crystal, case, theory, remark, result
TiSi2O6 in the amorphous state, "reaction Ti-O + NH3 → Ti-NH2 + H-O of one molecule with one Ti-O bond, pre-reaction complex at one 1.82 Å bond chosen for a low-energy transition state, attacked Ti bonded to 4 O, leaving O bonded to 2 Ti, Ti–O–Ti angle 131°", r2SCAN+rVV10, a learned potential made the glass, Bader charge of the attacked Ti 2.32 e; Bader charge of the leaving O -1.11 e; Bader charge of the molecule's N -1.28 e; Bader charge of the transferred H 0.47 e
TiO2 in the amorphous state, "reaction Ti-O + CH3OH → Ti-OCH3 + H-O of one molecule with one Ti-O bond, with the molecule sitting beside a single 1.93 Å bond picked because its product lies low, unreacted, with 5 O on the attacked Ti and 2 Ti on the leaving O at 155° to the bond", r2SCAN+rVV10, a learned potential made the glass; other bonds change too, Bader charge of the attacked Ti 2.34 e; Bader charge of the leaving O -1.10 e; Bader charge of the molecule's O -1.20 e; Bader charge of the transferred H 0.65 e
SrTiO3 in the amorphous state, "reaction Ti-O + H2 → Ti-H + H-O of one molecule with one Ti-O bond, typical 1.74 Å Ti–O bond, attacked Ti bonded to 5 O, leaving O to 1 Ti and 3 Sr at angles 111°, 127°, 142° to the bond, in the product", r2SCAN+rVV10, a learned potential made the glass; other bonds change too; reducing the cations instead may be far more favourable; the attacked bond doesn't fully break, Bader charge of the attacked Ti 2.27 e; Bader charge of the leaving O -1.34 e; Bader charge of the molecule's attacking H -0.55 e; Bader charge of the transferred H 0.62 e